crystal & space group & system & theory & remark & result \\
\hline
hexagonal La2O3 & P-3m1 & Zr_La-Y_La, charge 0, spin 1/2, about Cs symmetry, nucleus: O with 1 Zr at 2.06 Å and 3 La at 2.45 to 2.94 Å, 2.06 Å from the atom with the most spin & r2SCAN on HSE06 geometries & this charge is never the stable one; in a test radical the isotropic part was over 25% off the all-electron value & isotropic ¹⁷O hyperfine constant A_iso -11.8 MHz; ¹⁷O dipolar hyperfine coupling T (A∥ = a_iso + 2T) -1.36 MHz \\
Sn5 cluster adsorbed on monolayer MoSe2 & - & lowest form found, unreacted with the surface & rev-vdW-DF2 & the same calculation in r2SCAN+rVV10 missed its lab check & binding energy per atom relative to isolated adatoms (positive = bound) 1.53 eV; binding energy of one atom to the rest of the adsorbed cluster, relative to an isolated adatom (positive if bound) 2.01 eV; E_3 + E_2 − E_N (adsorbed clusters, N the total number of atoms) 2.43 eV \\
gaseous MoCl(NCMe)2⁻ & - & singlet, anion of: bis(acetonitrile)chloromolybdenum & ωB97X-D3(BJ) & - & d(Mo–Cl) 2.361 Å; distance from the molybdenum centre to a ligand nitrogen atom 1.977 Å; angle between the Mo–Cl and Mo–N bonds 113 °; θ_N-Mo-N 129 ° \\
C_O-H complex near the a-HfO2/a-InGaZnO4 interface & - & 0.9 Å into the amorphous InGaZnO4 from interface 1 & r²SCAN & one site in one model; includes a wider rearrangement of the stack; an unsure charge correction; not checked against measurements & E_b(H) referenced to H interstitial 5.8 Å inside a-InGaZnO4, bound > 0, E_F = E_C of a-InGaZnO4 -0.28 eV \\
α-Bi2Se3 & - & Gd_Bi defect, with the pure elements as reservoirs & rev-vdW-DF2 with HSE06 band edges & the guest's 4f shell is frozen; not checked against measurements & formation energy for E_F in the middle of the band gap -3.60 eV; thermodynamically stable charge state at E_F = E_VBM + E_g/2 0.00 e \\
dicobalt hexacarbonyl tert-butylacetylene adsorbed on Si(111), with one Cl on each top Si atom & - & coverage 0.87 per nm², intact & RPBE-D3//r2SCAN+rVV10 & not checked against measurements & adsorption energy E_ads (negative = exothermic) -0.65 eV \\
amorphous In-Ga-Zn-O (In:Ga:Zn = 1:1:2) & - & Zn atom (bonded to 4 O; 3.83 Å from the defect) at an O vacancy (charge +2; the missing O was bonded to 2 In and 2 Zn; nearest metals Zn at 1.8 Å, In at 2.3 Å, In at 2.3 Å, Zn at 2.8 Å and Ga at 3.3 Å) & LAK on r2SCAN geometries & such values missed their lab check; a learned potential made the glass & ⁶⁷Zn quadrupolar coupling constant C_Q 6.5 MHz \\
subsurface interstitial N under the Sc-terminated ScSi(010) surface & - & axes c < a < b, the most weakly bound atom of an adsorbed layer of 10.3 N atoms/nm² (6 per cell), with the others left on the surface, most stable site up to 2.15 Å deep & rev-vdW-DF2 & this method missed its lab check on pure metals & relative energy vs. surface N 0.35 eV \\
reactant adduct in the vapor-phase protolysis step SiH2FN(CH3)2 + HF → SiHF2N(CH3)2 + H2 & - & singlet & r2SCAN-D4//ωB97X-D3(BJ) & not checked against measurements & enthalpy at 298 K with respect to the infinitely separated reactants -36.0 kJ mol⁻¹ \\
SnSSe stacked AbC BaC on a HfSe2 layer, its S side down and Se side up (S-Sn-Se) & - & sites lettered from the bottom, anions in capitals, strained to a common lattice & r2SCAN+rVV10 & not checked against measurements & absolute Γ-point VBM position (referenced to the vacuum above) -5.679 eV; layer 1 contribution to the VBM (layers counted from the bottom) 100 %; layer 2 contribution to the VBM (layers counted from the bottom) 0.00 %; vacuum-aligned CBM at M (top-side vacuum reference) -5.106 eV; layer-projected weight of the conduction band minimum (CBM) on layer 1 from the bottom 13 %; layer-projected weight of the conduction band minimum (CBM) on layer 2 from the bottom 87 % \\
clean (111) surface of copper & - & surface Cu atom (bonded to 9 Cu, and to Ge of the adsorbate; level with the adsorbate-free surface's top heavy atom) beside intact adsorbed GeCl2, coverage 1.14 per nm² & RPBE ΔSCF on r2SCAN+rVV10 geometries & its lab check passed, but had no case like this; at best metastable, as a reacted form is lower & Cu 2p3/2 binding energy (referenced to the Fermi level, calibrated to one measured line) 933.04 eV; Cu 2p3/2 BE shift from the substrate signal 0.23 eV \\
H-decorated V_O near the interface between the (001) face of monoclinic HfO2 and amorphous SiO2 & - & 0.2 Å into the monoclinic HfO2 from interface 1 & HISS & one site in one model; the defect moves or rebonds away from this site; includes a wider rearrangement of the stack; its depth differs with its charge; the same calculation in HSE06 missed its lab check & Fermi level above the monoclinic HfO2 VBM at which charge states +1 and -1 have equal formation energy 5.21 eV \\
single Sn adatom at an A step (with a square microfacet) of Co(0001) & - & - & transition-state theory on r2SCAN+rVV10 with RPBE's prefactor & this method missed its lab check on barriers; the prefactor is assumed, and may be tenfold off & rate constant k(25 °C) per path for descent of the step by the exchange mechanism 170000 s⁻¹; rate constant k(100 °C) per path for descent of the step by the exchange mechanism 3.6e+06 s⁻¹; rate constant k(250 °C) per path for descent of the step by the exchange mechanism 1.2e+08 s⁻¹; rate constant k(400 °C) per path for descent of the step by the exchange mechanism 8.1e+08 s⁻¹ \\
amorphous phase of La2Si2O7 & - & reaction Si-O + H2S → Si-SH + H-O of one molecule with one Si-O bond, at one 1.61 Å bond picked for a low transition state, with the attacked Si bonded to 4 O, and the leaving O to 1 Si and 2 La at angles of 99° and 109° to the bond & transition-state theory on r2SCAN+rVV10 & not checked against measurements; a learned potential made the glass; other bonds change too; may be several orders of magnitude too high; the search is unsure in glasses with a metal; the attacked bond doesn't fully break; no tunnelling or back reaction & log10 of the reaction rate per bond in s⁻¹ at 25 °C, in equilibrium with the gas at 1 bar -22.6 \\
hydroxylated rutile SnO2(110), with 4.7 terminal OH and 4.7 bridging OH per nm² & - & reaction O-H* + O-Sn(OMe)3* → (O)2Sn(OMe)2* + MeOH (later ligand exchange; following O-H* + Sn(OMe)4 → O-Sn(OMe)3* + MeOH; the grafted Sn is bonded to one O and one OH of the surface), 1.29 nm² cell & rev-vdW-DF2//r2SCAN+rVV10 & not checked against measurements; sensitive to the slab's thickness; the starting surface has a lower form & reaction energy to the separated products 0.89 eV; reaction energy to the separated products at the best site found 0.84 eV; reaction energy to the adsorbed products, before desorption 0.13 eV; energy needed to release the adsorbed product into the gas phase 0.76 eV \\
SnS monolayer (SnS structure type) & - & at -1% biaxial strain, in a form that is relaxed from a start with the two planes slid opposite ways, and the metals close together between the chalcogens, on the polar form's lattice & r2SCAN+rVV10 & not checked against measurements & energy referenced to the polar state 424.88 meV per 4-atom cell \\